Simulation summary

B4NP2As [Pmm2]
functional: SevenNet-l3i5+D3(BJ) (machine-learned potential)
formation energy from the elements: 0.19 eV per atom

bismuth nickel oxide (BiNiO3) [Imma]
functional: PBEsol
remark: doubtful
formation energy from the elements: -1.05 eV per atom

HfTiAu2Cu2In2 [I-4]
functional: LDA
remark: doubtful: it includes the strain energy of another functional's geometry
formation energy from the elements: -0.12 eV per atom

VFeCoAg [Pmmm]
functional: SevenNet-l3i5 (machine-learned potential)
formation energy from the elements: 0.27 eV per atom

TcAgF6 [R-3]
functional: SCAN+rVV10
remark: doubtful: it includes the strain energy of another functional's geometry
formation energy from the elements: -1.94 eV per atom

C6H18B3Cl6N3Pb3 [R3c]
functional: TM
remark: doubtful: it includes the strain energy of another functional's geometry
formation energy from the elements: -0.39 eV per atom

Sn4B2TeSe [P-6m2]
functional: MS1
formation energy from the elements: 0.37 eV per atom

HfAuGeSi [P4/nmm]
functional: HSE06
remark: doubtful: it includes the strain energy of another functional's geometry
formation energy from the elements: -0.34 eV per atom